Task: estimate the G0W0 with spin-orbit coupling result for HgAl2S4 (Fd-3m).
Answer: calculated band gap Eg 2.71 eV

Task: estimate the r²SCAN+rVV10 result for pyrite-type zinc diselenide.
Answer: density 6.01 g/cm3, decomposition energy ΔEd (compound minus competing phases) 107 meV/atom and E_coh per atom 2.81 eV per atom

Task: estimate the DFT (r2SCAN) result for Zr2Re3Os (R-3, #148).
Answer: density 14.98 g/cm3, decomposition energy ΔEd (compound minus competing phases) 20 meV/atom, E_coh per atom 7.44 eV per atom and density of states at the Fermi level 0.91 per eV per atom

Task: estimate the DFT (r2SCAN) result for HgSnSCl2 (Cmcm).
Answer: atomic volume 25.5 Å^3/atom

Task: estimate the DFT (r2SCAN) result for Ag2Zr(SeO3)2F2 (010) (Cmce, #64).
Answer: valence band maximum below the vacuum level 5.09 eV

Q: What does DFT (r2SCAN) give for germanium monoarsenide (C2/m, #12)?
A: The atomic volume is 25.8 Å^3/atom.

Task: estimate the DFT (r2SCAN) result for Hg4Hf5N4 (R-3m, #166).
Answer: atomic volume 16.3 Å^3/atom

Task: estimate the DFT (r2SCAN) result for NaPd6O8 (Pm-3, #200).
Answer: bulk modulus B 190 GPa

Q: What does the study of a defect (r²SCAN, along one configuration coordinate) give for the point defect P_S in KCuZnTiS4 (Ama2, #40)?
A: The width of the acceptor-related luminescence band at room temperature is 0.35 eV and the Huang-Rhys factor of the defect is 11.6.

Q: What does DFT (r2SCAN) give for AgHf8C4S8 (P-3m1)?
A: The atomic volume is 18.5 Å^3/atom.

Q: What does r²SCAN, quasi-harmonic to first order give for TiTaAuN (P-3m1, #164)?
A: The thermal expansion coefficient along the c axis at 300 K calculated with r2SCAN is 8.9 ×10⁻⁶ K⁻¹.

Q: What does DFT (r2SCAN) give for antiperovskite Mg3BiN?
A: The heat of formation is -0.64 eV per atom.